First-principles data

At the optB88-vdW//rev-vdW-DF2 level, NiCl₂(ad) → NiCl(ad) + Cl(ad) on Ni/Si-terminated NiSi(111) precovered with 2.6 × 10¹⁴ H atoms/cm² (1.16 nm² cell) (remark: the same calculation in rev-vdW-DF2 missed its lab check on clean surfaces' barriers; the layer rearranges into a higher form than its reference, and a lower one may exist; it may split as it lands) shows an activation barrier from the adsorbed reactant of 0.52 eV.
According to r2SCAN, an In atom (bonded to 5 O and 1 H; to 5 O without the defect; 2.14 Å from the defect) at interstitial H (charge -1; as H on metal; nearest metals Ga at 1.8 Å, In at 2.1 Å, In at 2.3 Å, In at 3.0 Å and Ga at 3.3 Å) in In-Ga-O in the amorphous phase (In:Ga at. ratio 1:1) (remark: not checked against measurements; a learned potential made the glass; usually not the lowest form at this charge; without the cell's charged background, about 0.2 eV higher per unit of positive charge; with the core hole its sign may differ) has an initial-state In 1s binding-energy shift (relative to its element's mean in the defect-free film) of -0.04 eV and an initial-state In 1s binding-energy shift (relative to the same atom without the defect) of -0.03 eV.
At the DD-PBE0 on HSE06 geometries level, the Zr_Y–Al_Y complex in bixbyite yttrium oxide (charge 0, spin 1/2, on the Y site with 6 O at a mean 2.28 Å and the Y site with 6 O at a mean 2.28 Å, about C1 symmetry, nucleus: Zr with 6 O at 2.01 to 2.23 Å, part of the defect, 6.01 Å from the atom with the most spin) (remark: hardly checked against measurements for such a metal; the isotropic part lacks core polarization) shows an axial ⁹¹Zr hyperfine coupling b (A∥ = a + 2b) of -0.03 MHz.
At the r2SCAN level, a Zn atom (bonded to 4 O; to 5 O without the defect; 2.57 Å from the defect) at an O vacancy with one H 3.0 Å away (charge -1; as H on metal; the missing O was bonded to 2 Ga and 1 Zn; the metals nearest to the vacant site are Zn at 1.8 Å, In at 2.0 Å, In at 2.5 Å, Ga at 3.3 Å and Ga at 3.5 Å) in amorphous In-Ga-Zn oxide (In:Ga:Zn = 2:3:1) (remark: not checked against measurements; a learned potential made the glass; metals trap two of the electrons, and in HSE06 such forms are almost never as stable as charge +1; includes a lasting rearrangement of the glass; without the cell's charged background, about 0.2 eV higher per unit of positive charge; with the core hole its sign may differ) shows an initial-state Zn 1s binding-energy shift (relative to its element's mean in the defect-free film) of 0.49 eV and an initial-state Zn 1s binding-energy shift (relative to the same atom without the defect) of 0.44 eV.
According to r²SCAN+rVV10//rev-vdW-DF2, AlH(CH₃)₂* → AlH(CH₃)* + CH₃* on Br-precovered, Al-terminated Al₃Ti(110) (8.6 Br/nm²) (1.4 nm² cell) (remark: the same calculation in rev-vdW-DF2 missed its lab check on clean surfaces' barriers; the surface itself rearranges; the layer rearranges into a lower form than its reference; an adsorbed state may be short-lived; the layer has a lower arrangement that the search missed; the barrier may be far too high, as the path may not begin at the reactant's lowest pose; counts from the reactant's rearranged layer; may include a further rebuilding of the surface; only an estimate, as no saddle converged) has an activation barrier from the adsorbed reactant of 1.48 eV.
At the HSE06 ΔSCF level, an As atom (bonded to 3 Ga at 2.43 to 2.44 Å and 1 Al at 2.44 Å; 2.8 Å from the defect's centre; 5.0 Å into the Al0.25Ga0.75As from the interface) at interstitial H (charge -1; 4.8 Å into the Al0.25Ga0.75As from the interface) in a stack of pseudomorphic Al₀.₂₅Ga₀.₇₅As/GaAs(001) (remark: atoms' shifts narrowly missed their lab check; one small model of the interface; the alloy is an ordered stand-in; includes this model's interface dipole) shows a core-level As 3d binding-energy shift (relative to the mean line inside the GaAs without the defect) of -0.49 eV.
According to DD-PBE0 on HSE06 geometries, the Hᵢ–Ga_Si complex in zincblende SiGe (an ordered alloy, charge -1, spin 1/2, about Cs symmetry, nucleus: Si with 4 Ge at 2.38 to 2.40 Å, 8.23 Å from the atom with the most spin) (remark: this charge is never the stable one; probably depends on the cell's size) has a net spin on the atom (in its Voronoi cell) of 0.011 electrons.
At the LAK on r²SCAN geometries level, an In atom (bonded to 5 O; to 6 O without the defect; 3.96 Å from the defect) at an O vacancy (charge +2; the missing O was bonded to 2 In and 1 Ga; nearest metals In at 2.2 Å, In at 2.2 Å, Ga at 2.9 Å, In at 3.1 Å and Ga at 3.2 Å) in In-Ga-O in the amorphous phase (In:Ga at. ratio 2:1) (remark: such values missed their lab check, which had only other elements; a learned potential made the glass) shows a quadrupole coupling C_Q of ¹¹⁵In of 247 MHz.
At the PBEsol level, RuAl (CsCl structure) Σ3 (111)[1-10] STGB containing Zn substituted for Al (1.62 solute atoms per nm²) (remark: not checked against measurements) shows a segregation energy from the same sort of site in bulk RuAl (negative if bound) (most stable site) of -0.59 eV.
According to HSE06 on r²SCAN geometries, a Zn atom (bonded to 5 O; to 4 O without the defect; 3.27 Å from the defect) at an O vacancy with one H 3.2 Å away (charge -1; as H on metal; the missing O was bonded to 1 In, 1 Ga and 2 Zn; the metals nearest to the vacant site are Ga at 1.5 Å, In at 1.9 Å, Zn at 2.2 Å, In at 3.0 Å and In at 3.6 Å) in amorphous mixed oxide of indium, gallium and zinc in the atomic proportions 2:1:2 (remark: such values missed their lab check; a learned potential made the glass; metals trap two of the electrons, and in HSE06 such forms are almost never as stable as charge +1; the sign means little, as η is near 1) has a quadrupole coupling C_Q of ⁶⁷Zn of 19.0 MHz.
At the LAK on r²SCAN geometries level, an O atom (bonded to 3 In; 2.76 Å from the defect) at interstitial H (charge +1; as a hydroxyl; nearest metals In at 2.7 Å, In at 2.7 Å, In at 2.7 Å, In at 3.2 Å and In at 3.2 Å) in amorphous mixed oxide of indium, gallium and zinc in the atomic proportions 10:1:1 (remark: such values missed their lab check; a learned potential made the glass; the structure isn't a minimum in HSE06) shows a quadrupole coupling C_Q of ¹⁷O of 4.16 MHz.
According to r2SCAN, the Be_Ga–As_N complex in wurtzite gallium nitride (charge +1, Cs symmetry, local vibrational mode: the 5th highest of 7, in a phonon gap) (remark: its lab check passed, but had no case like this; the structure may be metastable in r2SCAN; the structure changed as it relaxed) has an isotope shift of the harmonic wavenumber (¹⁵N in place of ¹⁴N at an N 1.71 Å from the defect's Be) of -7.5 cm-1.
According to PBEsol on HSE06 geometries, the Hf_Si–C_Si complex in β-silicon nitride (P6₃/m, no. 176) (charge +1, spin 1/2, about C1 symmetry, nucleus: Hf with 5 N at 1.99 to 2.78 Å, part of the defect, 3.22 Å from the atom with the most spin) has a net spin on the atom (in its Voronoi cell) of -0.002 electrons.
According to HISS, interstitial O near the interface of amorphous HfO2 on amorphous InGaZn4O7 (0.1 Å into the amorphous HfO2 from interface 2, bonded to 1 O at charge +2, bonded to 2 Hf + 1 In at charge -2) (remark: one site in one model; shallow levels aren't counted; the defect moves or rebonds away from this site) has a stable charge with the Fermi level at the VBM of amorphous InGaZn4O7 of 2 e and a stable charge with the Fermi level at the CBM of amorphous InGaZn4O7 of -2 e.
According to RPBE//rev-vdW-DF2, Ni(CH2CHCH2)2 adsorbed on Ni-terminated δ-Ni2Si(100) (axes b < a < c) precovered with 22.9 Ni per nm² (1.05 nm² cell) (remark: the same calculation in rev-vdW-DF2 missed its lab check on clean surfaces; close to its periodic image, so may depend on the cell's size; an adsorbed state may be short-lived) has an adsorption energy (negative if bound) of -1.82 eV and a change in adsorption energy from the clean surface (positive if weaker) of -0.45 eV.
According to HSE06 ΔSCF on r²SCAN+rVV10 geometries, a C atom (bonded to H, 2 C and Hf; one of 8 alike) of intact adsorbed Hf(MeCp)2Me(OMe) on dried amorphous SiO₂ surface with strained, exposed Si and a free OH density of 1.4 nm⁻² (coverage 0.69 per nm²) (remark: not checked against measurements; one small patch, and a learned potential made the glass; the surface is metastable, as it has a lower form) has a core-level C 1s binding-energy shift (relative to C bonded to H, 2 C and Hf in gaseous Hf(MeCp)2Me(OMe), a mean over 8 such atoms) of -0.09 eV.
At the r²SCAN+rVV10 level, the band of the C-H stretch of CH bonded to two C and Ru (5 modes per cell) at the reacting site after the step Si-H* + RuCp2 → Si-Ru(C5H5)* + CpH on H-terminated Si(100)-(2×1) (one H per dimer atom) (1.2 nm² cell) (remark: not checked against measurements; the product may have lower forms) shows an infrared intensity (per cell, field normal to the surface) of 0.6 km/mol.
According to HSE06, an Au_Ti center in rutile (titanium dioxide) (net spin 0 μB at charge -1 and 1 μB at charge -2) (remark: depends on the cell's size; a lower state was found; from an extrapolated curve; such barriers missed their lab check, and real ones can be far lower) has a classical capture barrier from the configuration-coordinate curves (electron capture at charge -1) of 0.00 eV.
At the r2SCAN level, Cl-doped α-Ga₂O₃ (space group R-3c), 1.04% Cl on the O sublattice, 6.5×10²⁰ cm⁻³ (periodic array of neutral dopants, at the undoped r2SCAN lattice, no spin-orbit coupling) (remark: the same calculation in HSE06 missed its lab check) shows a calculated change in the band gap on doping (between the host-like band edges) of 0.014 eV.
According to HSE06 ΔSCF on r²SCAN+rVV10 geometries, a surface Hf atom (bonded to 6 O, and to N of the adsorbate; 1.5 Å below the adsorbate-free surface's top heavy atom) beside the adsorbed product of the step O-H* + Ta(NMe2)5 → O-Ta(NMe2)4* + HNMe2 on hydroxylated monoclinic HfO2(-111), with 2.3 terminal OH and 2.3 bridging OH per nm² (coverage 0.76 per nm²) (remark: its lab check passed, but had no case like this; its calibration, in a metal, may not carry over; the product may have lower forms; less sure for a transition metal in a compound) has a core-level Hf 4f7/2 binding energy (from the vacuum level of the adsorbate-free surface, calibrated to one measured line) of 21.34 eV.
According to HSE06, near-interface N_O in an a-SiO₂/a-InGaZnO₄ stack (2.5 Å into the amorphous InGaZnO4 from interface 1, at a site bonded to 1 Ga + 1 In + 1 Zn) (remark: one site in one model; a metastable level; the glass itself may hold the carrier; a nearby site is lower; a lower state of another sort isn't counted; includes a wider rearrangement of the stack; not converged with the cell's size; an unsure charge correction; its depth differs with its charge; this method missed its lab check; includes rebonding) has a mass-weighted displacement ΔQ between the charge states (+5/+4) of 28.3 amu^½ Å.
At the rev-vdW-DF2//r²SCAN+rVV10 level, the ligand transfer F* + In(CH3)3 → CH3* + InF(CH3)2, which hands CH3 to a top Zr atom (originally bonded to 6 F) on β-ZrF₄(100) surface (1.54 nm² cell) (remark: r2SCAN+rVV10 missed its lab check on barriers; a lower path may exist) shows an activation barrier (from the adsorbed state) of 0.29 eV, a transition-state energy (relative to the separated reactants) of -0.56 eV and a reverse barrier (from the adsorbed products) of 0.09 eV.
According to RPBE on rescaled rev-vdW-DF2 geometries, a layer of atomic H on the stepped Rh(211) surface (15.5 H atoms/nm²) (remark: the same calculation in rev-vdW-DF2 missed its lab check on pure metals) has a mean adsorption energy per H atom (H taken from gaseous ½ H2, negative if exothermic) of -0.33 eV.
At the one-shot HSE06 on r²SCAN+rVV10 orbitals and geometries level, a free-standing (001) film of 6 cation layers cut from monoclinic (P21/c) ZrO2 (2×1 cell, bare, doped with 1 Ti for Zr per 54 Å² cell, dopants in the second cation layer) (remark: the same calculation in r2SCAN+rVV10 missed its lab check) shows a segregation energy from the film's middle (negative if favorable) of -0.270 eV per Ti.
At the r²SCAN+rVV10 level, the reaction Zn-O + H2 → Zn-H + H-O of one molecule with one Zn-O bond in amorphous ZnSnO3 (at one 2.06 Å bond picked as typical, with the attacked Zn bonded to 5 O, and the leaving O to 2 Sn and 2 Zn at angles of 104°, 109° and 110° to the bond) (remark: a learned potential made the glass; reducing the cations instead may be far more favourable; the attacked bond doesn't fully break; a higher saddle may lie on the way) shows a zero-point correction to the transition-state energy (relative to the free gas and the empty glass) of 0.09 eV.
At the RPBE level, diffusion of the pair of substitutional Ru and a vacancy on Al sites in bulk θ-CuAl2 (remark: not checked against measurements) shows a migration barrier of 0.99 eV.
According to r²SCAN on HSE06 geometries, an Au_Si center in 3C-silicon carbide (3C polytype, charge -1, spin 1, about C3v symmetry, nucleus: Au with 4 C at 2.11 to 2.14 Å, part of the defect and with the most spin) (remark: transition-metal guests' couplings missed their lab check; the ground state is unsure; the orbital term is left out, and may be large) has an isotropic ¹⁹⁷Au hyperfine coupling a of -60.4 MHz and an axial ¹⁹⁷Au hyperfine coupling b (A∥ = a + 2b) of -10.2 MHz.
According to r2SCAN, an H atom (of a hydroxyl; nearest O at 0.999 and 1.66 Å; its O has Zn at 1.94 Å (which has 4 O), In at 2.06 Å (6 O)) at interstitial H (charge +1; as a hydroxyl; nearest metals Zn at 2.3 Å, Zn at 2.5 Å, In at 2.6 Å, In at 2.9 Å and Zn at 2.9 Å) in In-Zn-O in the amorphous phase (In:Zn at. ratio 1:3) (remark: such values missed their lab check, which had only other elements; a learned potential made the glass; includes a lasting rearrangement of the glass) has a quadrupole coupling C_Q of ²H of 0.193 MHz and a field-gradient asymmetry η of 0.09.
According to r2SCAN, a Zn atom (bonded to 4 O; 3.44 Å from the defect) at an O vacancy holding one H (charge -1; as H on metal; the missing O was bonded to 1 In, 1 Ga and 2 Zn; nearest metals In at 2.0 Å, Zn at 2.0 Å, Zn at 2.1 Å, Ga at 2.2 Å and Zn at 3.4 Å) in amorphous mixed oxide of indium, gallium and zinc in the atomic proportions 1:1:2 (remark: not checked against measurements; a learned potential made the glass; metals trap two of the electrons, and in HSE06 such forms are almost never as stable as charge +1; without the cell's charged background, about 0.2 eV higher per unit of positive charge; with the core hole its sign may differ) has an initial-state Zn 1s binding-energy shift (relative to its element's mean in the defect-free film) of 0.16 eV and an initial-state Zn 1s binding-energy shift (relative to the same atom without the defect) of 0.02 eV.
According to binary-encounter-Bethe (BEB) theory on G0W0 levels//ωB97X-D3(BJ), gaseous Pd(PMe3) (name: (trimethylphosphine)palladium) (remark: not checked against measurements) has a total electron-impact ionization cross section at 8 eV of 0.490 Å², a total electron-impact ionization cross section at 10 eV of 2.05 Å², a total electron-impact ionization cross section at 12 eV of 3.63 Å², a total electron-impact ionization cross section at 15 eV of 6.42 Å², a total electron-impact ionization cross section at 20 eV of 11.4 Å² and a total electron-impact ionization cross section at 30 eV of 17.9 Å².
According to RPBE on rescaled r²SCAN geometries, an additional S atom in a-Ti₃₅Si₂₂N₄₃ (in one cell, at the highest saddle of the easiest endless path, with nearby atoms Ti 2.29, Ti 2.30, Si 2.39, Ti 2.46, Si 2.59 Å away, without zero-point energy) (remark: not checked against measurements; for H in metallic glasses such barriers are mostly above the measured ones; a learned potential made the glass) has an activation energy of permeation (per atom, from triplet S2 gas) of 0.97 eV.
According to r²SCAN ΔSCF on r²SCAN+rVV10 geometries, a Si atom (bonded to O and 3 C) of intact adsorbed SiMe3(OH) on uncovered (111) face of iridium (coverage 0.98 per nm²) (remark: not checked against measurements) has a core-level Si 2p3/2 binding-energy shift (relative to Si bonded to O and 3 C in gaseous SiMe3(OH), after adding the adsorbate-free surface's work function) of 0.01 eV, an initial-state part of the Si 2p3/2 shift (relative to Si bonded to O and 3 C in gaseous SiMe3(OH), after adding the adsorbate-free surface's work function) of 1.73 eV and a final-state (screening) part of the Si 2p3/2 shift (relative to Si bonded to O and 3 C in gaseous SiMe3(OH), after adding the adsorbate-free surface's work function) of -1.72 eV.